Calculated properties

We ran hybrid DFT (HSE06) on the (011) surface of Zn2SiO4 (Pbca) (ending in SiO over O, from the bulk band edges) and found that its ionization potential is 8.34 eV. When the (010) surface of Ca3VN3 (Cmcm) (ending in 3 Ca over 3 N) is calculated with DFT (r2SCAN), the surface energy is 0.79 J/m². When the (0 1 0) surface of Ca3Ag2In4 (C2/m) (top layer Ca3Ag2In4, then Ca3Ag2In4) is calculated with DFT (r2SCAN), the tensile surface stress averaged over directions is 0.9 N/m. When the (1 1 0) surface of Ca5TeSe4 (I4/m) (top layer a half layer of CaTe, then CaSe, from the bulk band edges) is calculated with r2SCAN+rVV10, the electron affinity is 2.90 eV.